First-principles data

r²SCAN predicts that a hydrogen–hydrogen defect pair (H_i–H_i) in ordered Hf0.5Zr0.5O2 (space group Pc) (polar orthorhombic, layer-by-layer Hf/Zr ordering on (001), defect charge 0) (remark: such values missed their lab check) has an O 1s XPS binding energy shift from the pristine host (initial-state approximation, one atom 2.0 Å away from the defect center) of 0.00 eV, an O 1s XPS binding energy shift from the pristine host (initial-state approximation, one atom 2.1 Å away from the defect center) of -0.01 eV, an initial-state O 1s core-level binding energy shift relative to the pristine crystal, averaged over 2 atoms at 2.3 Å from the defect center (lower value of 2 inequivalent site types at that distance) of -0.12 eV, an O 1s BE shift vs. defect-free bulk in the initial-state approximation (single atom 2.3 Å from the defect centre, higher-valued of 2 environments at this distance) of 0.01 eV, an initial-state O 1s core-level binding-energy shift relative to the perfect crystal, averaged over 2 atoms 2.6 Å from the defect center of 0.10 eV and an O 1s XPS binding energy shift from the pristine host (initial-state approximation, one atom 2.7 Å away from the defect center) of 0.11 eV. transition-state theory on r2SCAN+rVV10 gives HfCl4 adsorbed on α-cristobalite SiO2(101) surface with 4.9 Si-H groups per nm² (in-plane cell area 1.63 nm², pressure of the gas 10 Pa) (remark: not checked against measurements) a log10(equilibrium coverage) of the molecularly adsorbed species at 250 °C, as a fraction of sites and with reactions neglected of -9.5. RPBE//r2SCAN+rVV10 predicts that the reaction O-H* + Hf(NMe2)4 → O-Hf(NMe2)3* + HNMe2 (first ligand exchange) on amorphous InGaZnO4 with 6.9 OH per nm² (1.16 nm² cell) (remark: not checked against measurements; one patch of a glass that a learned potential made) has a reaction energy with both reactants and products at infinite separation of -0.67 eV, an E_rxn at the most stable site found (separated products vs. separated reactants) of -0.37 eV, a ΔE_rxn from the separated reactants to the adsorbed products, prior to desorption of -0.18 eV and a desorption energy E_des (gaseous product) of -0.49 eV. PBEsol predicts that Ti at the Σ7 (21-30)[0001] symmetric tilt grain boundary in hcp Ru (one solute atom per 0.61 nm²) (remark: the same calculation in r2SCAN missed its lab check) has an E_seg,min (from a bulk Ru substitutional site, negative if bound) of -1.03 eV. rev-vdW-DF2 gives the band of the Si-H stretch of SiH bonded to Cl and two Si (one mode per cell) at the reacting site before the step Cl* + H* → HCl(g) (with both atoms from the first of two neighbouring top atoms that aren't dimerised (SiH-Cl and SiH-H); each site atom also has an outer H) on H/Si(001)-(2×1) (fully covered apart from the reacting sites) (lateral cell size 2.4 nm²) a vibrational frequency in the harmonic approximation of 2087 1/cm. RPA+rSE@PBEsol//r2SCAN+rVV10 gives SiMe3(NMe2) adsorbed on fluorinated monoclinic HfO2(001), with 7.6 bridging F per nm² (adsorbed without dissociation, 0.95/nm²) (remark: not checked against measurements; one of several forms of this termination; the surface is metastable, as it has a lower form) an Ead (negative values indicate attraction to the surface) of -1.38 eV. HSE06 gives phosphorus at the nitrogen position (P_N) in beta-Si3N4 (space group P63/m) (charge -1, spin 1/2, on the N site with 3 Si at a mean 1.74 Å, about C1 symmetry, nucleus: Si with 4 N at 1.70 to 1.74 Å, 3.19 Å from the atom with the most spin) (remark: this charge is never the stable one; the isotropic part lacks core polarization) a ²⁹Si A-tensor principal component of least magnitude of -114 MHz, a middle principal silicon-29 HFC value by magnitude of -114 MHz and a silicon-29 hyperfine interaction along the principal axis of strongest coupling of -135 MHz. PBEsol + Boltzmann transport with a constant mean free path gives Na2HgPb (space group Cmcm) (crystal structure from r²SCAN, lattice constants ordered c < b < a) (remark: the same calculation in r2SCAN missed its lab check; so anisotropic that a polycrystal's value can lie far from the mean) a 1/(e·abs(mean RH)) at 295 K of 0.207 ×10²² cm⁻³ and a Hall mobility at 295 K normalized to a 1 nm mean free path of 7.44 cm²/Vs. vdW-DF2 gives acetic acid adsorbed on bare RuAl(110) (coverage 1.00 per nm², intact) a shortest bond from adsorbate C to surface Ru of 2.16 angstrom. r2SCAN+rVV10 predicts that SiHCl3 on clean TiN(100) (adsorbed without dissociation, 0.86/nm²) (remark: at best metastable, as a reacted form is lower in r2SCAN+rVV10) has a net Bader charge of the adsorbate of -0.06 e and an adsorption-induced work function change of 0.76 eV. PBEsol + Boltzmann transport with electron-phonon scattering predicts that rhombohedral P (remark: without dispersion, so weakly bound layers or chains may lie too far apart) has a phonon-limited electrical resistivity along a at 295 K of 24.0 μΩ cm, a phonon-limited electrical resistivity along c at 295 K of 32.7 μΩ cm, a phonon-limited electrical resistivity at 295 K from the direction-averaged conductivity of 26.3 μΩ cm and a λ_mfp at 295 K, from ρλ/ρe-ph of 7.96 nm. RPBE//rev-vdW-DF2 gives the reaction 4/3 AlH3(N(CH3)3)(g) + MoBr4(g) → Mo(s) + 4/3 AlBr3(g) + 4/3 N(CH3)3(g) + 2 H2(g) (remark: this method missed its lab check, putting depositions too far uphill) an electronic reaction energy ΔEr of -3.12 eV, a reaction free energy at 200 °C with each gas at 1 bar of -4.48 eV, a reaction free energy at 300 °C with each gas at 1 bar of -4.75 eV and a reaction free energy at 400 °C with each gas at 1 bar of -5.01 eV. transition-state theory on RPBE//r2SCAN+rVV10 gives the etch step (*Si)2GeCl2 + Cl2(g) → (*Si)GeCl3 + *SiCl (Cl2 breaking the Ge-Si back bond; once the site has reacted with 1 Cl2) on Si0.5Ge0.5(100)-(2×1), with one Cl on each dimer atom (at a site where one Ge atom starts bonded to Cl at 2.14, Cl at 2.24, Si at 2.37, Si at 2.46 Å, 1.22 nm² cell) (remark: r2SCAN+rVV10 missed its lab check on barriers; a lower path may exist; includes the strain of a crowded layer; one random arrangement of the alloy) a log10 of the rate per vacant site in s⁻¹ for barrier crossing from the gas phase, 1 Torr and 25 °C of -19.5, a log10 of the rate per vacant site in s⁻¹ for barrier crossing from the gas phase, 1 Torr and 250 °C of -10.2 and a log10 of the rate per vacant site in s⁻¹ for barrier crossing from the gas phase, 1 Torr and 600 °C of -5.1. r2SCAN molecular dynamics gives one impact of a neutral 5 eV F atom on bare Cu(111) (incident along the normal, aimed at a point 0.1 Å from the highest Cu atom, on a line that passes 0.10 Å from Cu at the top and 1.36 Å from Cu 2.1 Å below the top, slab at 0 K, depths below the host's highest atom, negative above it) (remark: the total energy wasn't well conserved; one trajectory, not a mean) a ΔE_pot(t = 54.6 fs) of 1.21 eV, a ΔE_pot(t = 70.7 fs) of 1.24 eV and a ΔE_pot(t = 113.4 fs) of 2.78 eV. optB88-vdW//rev-vdW-DF2 gives CH3NH2 adsorbed on Si-terminated TaSi2(10-12) (remark: the same calculation in rev-vdW-DF2 missed its lab check on binding energies) a free energy of adsorption with harmonic vibrational contributions at 200 °C and 10 Pa of 0.25 eV, a free energy of adsorption with harmonic vibrational contributions at 300 °C and 10 Pa of 0.50 eV and a free energy of adsorption with harmonic vibrational contributions at 400 °C and 10 Pa of 0.75 eV.